{"formula": "EuIr2Si2", "sg": "I4/mmm", "case": "(100) surface, 4.1 Å film", "xc": "HSE", "remark": "doubtful: it includes the strain energy of another functional's geometry", "surface energy [J/m²]": 1.91}